First-principles data

formula, system, functional, result
gaseous RuH2(PF3)4, -, PBE0-D3(BJ), minimum centre–ligand Ru–P bond length 2.212 angstrom; longest distance from the central Ru to a coordinated P 2.241 angstrom; Ru-H bond length (central atom to ligand) 1.634 angstrom; IAO atomic charge at the Ru center -0.14 e; central-atom Ru net charge from Bader charge analysis 0.10 e
gaseous Ru(PF3)3⁺, "doublet, cation of: tris(trifluorophosphine)ruthenium", ωB97X-D3(BJ), shortest centre–ligand Ru–P bond distance 2.143 angstrom; center-to-ligand d_max(Ru–P) 2.306 angstrom; minimum bond angle θ(P–Ru–P) 89 deg; largest P–Ru–P bond angle 179 deg